First-principles data

In$_{4}$PAs$_{3}$ (space group Pmm2, orthorhombic), +3.6% biaxial strain in the (001) plane, other dimensions held
functional: GFN1-xTB (tight binding)
remark: without LO-TO splitting
highest Γ-point phonon frequency: 292 cm⁻¹